Simulation summary

Task: estimate the HSE06 on r2SCAN+rVV10 geometries result for tetragonal (P42/nmc) ZrO2 with Ga on 6.25% of the cation sites and compensating vacancies on 1.56% of the O sites (clamped to the polar phase's (111) plane at -1% biaxial strain, in its own lowest orientation, one quasi-random Zr30Ga2O63 cell) (remark: not checked against measurements; the polar phase is strongly distorted).
Answer: offset of the highest occupied level from that of the polar Pca2_1 film, aligned at the anions -0.13 eV and conduction band minimum relative to that of the polar Pca21 film (aligned at the anions) 0.12 eV

Task: estimate the ωB97M-V//ωB97X-D3(BJ) result for the gas-phase dissociation S(NHMe)(NEtMe)⁻ (in loosely held pieces) → S(NEtMe)⁻ + NHMe (remark: not checked against measurements; the ion is at best metastable).
Answer: D(0 K) 0.51 eV

Q: What does detailed balance with unit sticking on optB88-vdW//rev-vdW-DF2 give for SiH3OC(CH3)(CHC(CH3)(O)) adsorbed on Ni/Si-terminated NiSi(010) (axes b < a < c) (remark: the same calculation in rev-vdW-DF2 missed its lab check on binding energies; a lower, chelated state may have been missed)?
A: The desorption rate constant at 200 °C, log10(k/s⁻¹) is -10.0, the desorption rate constant at 300 °C, log10(k/s⁻¹) is -4.5 and the desorption rate constant at 400 °C, log10(k/s⁻¹) is -0.6.

Task: estimate the r²SCAN result for Fe on N's site in TaN (space group P-6m2) (remark: not checked against measurements; may not be converged with the cell's size).
Answer: defect formation energy of dissolved Fe, chemical potentials set by bulk Fe and N$_{2}$ 9.74 eV

Task: estimate the ωB97X-D3(BJ) result for the reactant complex of the gas-phase ligand exchange Ir(hfac)(CO)2 + AlCl3 → IrCl(CO)2 + Al(hfac)Cl2 (singlet; hfac: hexafluoroacetylacetonate).
Answer: entropy relative to the separated reactants at 298 K and 1 bar -176.7 J/(mol K) and sum of Hirshfeld charges on the atoms of the first reactant 0.30 e

Q: What does r²SCAN give for F diffusion along the Σ5 (310)[001] symmetric tilt grain boundary in fcc Ir (remark: this method missed its lab check)?
A: The solute segregation energy from the preferred site in bulk iridium (negative for binding) is -1.74 eV.

Task: estimate the PW6B95-D3(BJ)//ωB97X-D3(BJ) result for the gas-phase protolysis MoBr4 + (CH3)2NNH2 → Mo(CH3N(CH3)NH)Br3 + HBr (remark: the same calculation in ωB97M-V missed its lab check on transition metals' reaction enthalpies).
Answer: enthalpy of reaction at 298 K -12.0 kJ/mol

Q: What does r²SCAN give for an In atom (neighbours O at 2.09, 2.10, 2.14, 2.16 and 2.18 Å; nearest metal Zn at 2.96 Å; 2.33 Å from the defect) at an O vacancy (charge +2; the missing O was bonded to 3 In; nearest metals In at 2.3 Å, In at 2.4 Å, In at 2.5 Å, Zn at 3.2 Å and In at 3.4 Å) in a-InGaZnO (In:Ga:Zn = 2:1:2) (remark: not checked against measurements; a learned potential made the glass; includes a lasting rearrangement of the glass; without the cell's charged background, about 0.2 eV higher per unit of positive charge; with the core hole its sign may differ)?
A: The In 1s XPS binding energy shift (initial-state approximation) referenced to the mean of all In sites in the defect-free film is 0.37 eV and the initial-state contribution to the In 1s binding energy shift, referenced to the same atom with no defect present is 0.68 eV.

Task: estimate the RPBE on rescaled r2SCAN geometries result for a $\mathrm{C_{i}}$ center in AlTiN$_{2}$ (space group I4$_{1}$/amd) (alternative low-energy site, C replacing and ejecting N, neighbours 3 Al + 3 Ti, displaced N host atoms, 0.04 Å from closest ideal N position) (remark: not checked against measurements).
Answer: energy above the r2SCAN most stable configuration, 1-fold N-coordinated C with host N shifted from its lattice positions, ZPE not included 0.15 eV

Task: estimate the r²SCAN result for C at a vacancy trap site in Ta (space group P4$_{2}$/mnm) (most stable inequivalent Ta site, C coordinated by 7 Ta, host Ta relaxed off their lattice sites).
Answer: Bader charge on C -1.80 e and C Bader volume 11.4 Å^3

Task: estimate the DD-PBE0 on HSE06 geometries result for Tc on Hf's site in monoclinic HfO2 (space group P21/c) (charge +2, spin 1/2, about C1 symmetry, nucleus: O with 1 Tc at 2.00 Å and 3 Hf at 2.22 to 2.38 Å, 2.0 Å from the atom with the most spin).
Answer: isotropic ¹⁷O hyperfine constant A$_{iso}$ -1.98 MHz, anisotropic ¹⁷O hyperfine coupling constant b (A∥ = a + 2b) -9.64 MHz, C$_{Q}$(¹⁷O) -5.43 MHz and Voronoi atomic spin population ρ 0.040 electrons

Task: estimate the B3LYP-D4/C-PCM result for Int2 (In(OH)$_{2}$(H$_{2}$O)-AsH$_{2}$ + HF, In–As cleavage, InAs cluster model, aq.) (no further explicit waters, etchant at 1 mol/L, a path on which the metal first binds the new group; at this point: with the bond whole and a new group other than water on the metal).
Answer: In–As distance to the leaving group 2.677 Å, d(In–F) of the new bond 2.104 Å and entering group–reaction centre–leaving group bond angle 94 degrees

Task: estimate the LAK on r2SCAN geometries result for an O atom (neighbours Ga at 1.85 Å (which has 3 O), Ga at 1.90 Å (4 O), Zn at 2.07 Å (4 O); 3.34 Å from the defect) at an O vacancy holding one H (charge 0; as H on metal; the missing O was bonded to 2 In, 1 Ga and 1 Zn; nearest metals In at 1.9 Å, In at 2.5 Å, Zn at 2.6 Å, Ga at 2.9 Å and Zn at 3.4 Å) in low-density amorphous InGaZnO$_{4}$ (4.75 g/cm³) (remark: a learned potential made the glass; it may ionize in a larger cell; this form is never the stable one in HSE06).
Answer: s-orbital spin population in the atom's PAW sphere 0.010 electrons and p-projected spin density integrated over the atomic PAW sphere 0.050 electrons

Q: What does r²SCAN give for a Ga atom (bonded to 4 O; 3.06 Å from the defect) at interstitial H (charge +1; as a hydroxyl; nearest metals Zn at 2.3 Å, Zn at 2.5 Å, Zn at 2.8 Å, Ga at 3.1 Å and Zn at 3.1 Å) in a-InGaZnO (In:Ga:Zn = 3:1:2) (remark: not checked against measurements; a learned potential made the glass; without the cell's charged background, about 0.2 eV higher per unit of positive charge; with the core hole its sign may differ)?
A: The Ga 1s XPS binding energy shift (initial-state approximation) referenced to the mean of all Ga sites in the defect-free film is 0.03 eV and the initial-state contribution to the Ga 1s binding energy shift, referenced to the same atom with no defect present is 0.02 eV.

Q: What does HSE06 + one-dimensional multiphonon theory give for a vacancy of Al in rhombohedral LaAlO3 (space group R-3c) (net spin 1 μB at charge -2 and 0 μB at charge -3) (remark: one charge is never the lowest (negative U); the carrier changes its orbital on the way; from an extrapolated curve; near or past the s-wave limit, so it only shows fast capture; such values missed their lab check badly, and real capture can be far faster)?
A: The σ$_{p}$(T = 300 K) for direct multiphonon capture of a hole at a defect of charge -3 is 1.9e-13 cm², the σ$_{p}$(T = 150 K) for direct multiphonon capture of a hole at a defect of charge -3 is 4.3e-13 cm², the σ$_{p}$(T = 450 K) for direct multiphonon capture of a hole at a defect of charge -3 is 1.1e-13 cm², the hole trapping coefficient at room temperature via direct multiphonon emission, trap charge state -3 prior to capture is 1.4e-06 cm³/s and the E$_{a}$(σ$_{p}$) near 300 K, q = -3 before capture is -0.03 eV.

Q: What does r²SCAN give for InP (space group P6$_{3}$mc) (wurtzite phase, under pure shear stress on the (0001) plane in the [2-1-10] direction) (remark: on a k-mesh that may miss the band edges)?
A: The calculated band gap at 0% shear strain is 1.09 eV, the calculated band gap at 1.4% shear strain is 1.07 eV, the calculated band gap at 3.5% shear strain is 1.02 eV, the calculated band gap at 7% shear strain is 0.91 eV, the calculated band gap at 10.5% shear strain is 0.80 eV and the calculated band gap at 14% shear strain is 0.69 eV.

Task: estimate the rev-vdW-DF2 result for the surface reaction Si$_{2}$H$_{6}$_ads → SiH$_{3}$SiH$_{2}$_ads + H_ads on Ru(0001) with 5.9 × 10¹⁴ cm⁻² of preadsorbed Cl (1.02 nm² surface supercell).
Answer: Si-H bond length in the transition state (breaking bond) 2.42 Å, modulus of the imaginary harmonic frequency of the transition structure on a rigid slab 238 cm^-1, net adsorbate charge at the transition state from Bader analysis 0.60 e and ZPVE correction to the forward barrier height -0.04 eV

Task: estimate the harmonic transition-state theory on optB88-vdW//rev-vdW-DF2 result for SiCl$_{2}$I$_{2}$(a) → SiClI$_{2}$(a) + Cl(a) on the Si-terminated (110) face of Mo$_{5}$Si$_{3}$ (remark: the same calculation in rev-vdW-DF2 missed its lab check on barriers; DFT didn't follow the whole path).
Answer: log10 of the rate constant of the forward reaction in s⁻¹ at 200 °C 12.4, log10 of the rate constant of the forward reaction in s⁻¹ at 300 °C 12.4, log10 of the rate constant of the forward reaction in s⁻¹ at 400 °C 12.4, 300 °C reverse rate constant per site at unit coverages, log10(k/s⁻¹) -2.2 and log10 of the reactive sticking coefficient at 300 °C 0.0

Q: What does r2SCAN-D4/SMD//B3LYP-D4 give for the aqueous Si(OH)$_{3}$-OSi(OH)$_{3}$ + H$_{3}$PO$_{4}$ reaction (Si–O cleavage, SiO$_{2}$ cluster model) (2 additional explicit water molecules, 1 M etchant, associative mechanism) (remark: this method missed its lab check)?
A: The Gibbs free energy of the reactant complex relative to the separated reactants at 25 °C is -8.6 kJ/mol, the relative Gibbs energy of TS1 (Si-O formation, 25 °C, separated reactants taken as zero) is 36.1 kJ/mol, the Gibbs free energy of the first intermediate (adduct) relative to the separated reactants at 25 °C is 32.6 kJ/mol, the G(TS2) − G(separated reactants) for H transfer at 25 °C is 54.2 kJ/mol, the Gibbs free energy of the second intermediate (adduct) relative to the separated reactants at 25 °C is 48.7 kJ/mol and the Gibbs free energy of TS3 (Si-O bond cleavage) relative to the separated reactants at 25 °C is 68.6 kJ/mol.

Task: estimate the r²SCAN result for Hf$_{0.5}$Zr$_{0.5}$O$_{2}$:Gd (Pca2₁, 6.25% cation-site substitution, 1.56% of O sites vacant for charge balance) (+2% biaxially strained (001) film, disorder represented by a single Hf$_{15}$Zr$_{15}$Gd$_{2}$O$_{63}$ SQS, concerted polarization flip along the tetragonal pathway) (remark: not checked against measurements; the tetragonal structure is no minimum here, so the path may pass by others).
Answer: ferroelectric switching barrier 37.8 meV per formula unit, end-point energy difference of the switching path (final minus initial) at fixed dopant arrangement 18.7 meV per formula unit and spontaneous polarization P$_{s}$ (half the switched charge along c) 38.6 μC/cm2

Q: What does ωB97M-V//ωB97X-D3(BJ) give for the entrance-channel complex of the gas-phase Ti(OH)$_{2}$I$_{2}$ + H$_{2}$O → Ti(OH)$_{3}$I + HI protolysis (singlet spin state) (remark: not checked against measurements)?
A: The enthalpy relative to the separated reactants at 298 K is -46.2 kJ/mol.

Q: What does r2SCAN with a full core hole give for an O atom (neighbours Ga at 1.98 Å (which has 5 O), Zn at 2.04 Å (4 O), In at 2.09 Å (5 O), In at 2.21 Å (6 O)) in amorphous In-Ga-Zn oxide (In:Ga:Zn = 2:3:1) (defect-free, quenched sample 8, 1 eV broadening, energy scale calibrated to ZnO's measured peak) (remark: such values missed their lab check; a learned potential made the glass)?
A: The rising-edge energy at 0.25 Mb in the O K-edge absorption spectrum is 531.64 eV, the O K-edge XAS intensity-weighted average energy (IWAE, 528–548 eV) is 538.96 eV, the energy of the 1st of 3 peaks in the oxygen K-edge X-ray absorption spectrum is 534.5 eV, the energy of the 2nd of 3 peaks in the O K-edge XANES is 539.1 eV and the energy position of peak 3 of 3 in the O K-edge absorption spectrum is 546.3 eV.

Task: estimate the HSE result for the ($\mathrm{N_{O}}$ + $\mathrm{Al_{Ge}}$) complex in alpha-quartz GeO$_{2}$ (charge +1, spin 1/2, about C1 symmetry, nucleus: N with 1 O at 1.33 Å, 1 Ge at 1.92 Å and 1 Al at 1.94 Å, part of the defect and with the most spin).
Answer: p-projected spin magnetization within the atom's PAW sphere 0.443 electrons

Q: What does DD-RSH-CAM + a hydrogenic model with r2SCAN's band mass give for a $\mathrm{Mg_{i}}$ center in rock salt PbS (remark: a lower state may be missing; spin-orbit coupling matters here, and is left out; this method missed its lab check)?
A: The double donor level (2+/+) above E$_{v}$ is 0.59 eV, the double donor level (2+/+) below E$_{c}$ is 0.00 eV, the donor level (+/0) above E$_{v}$ is 0.59 eV and the donor level (+/0) below E$_{c}$ is 0.00 eV.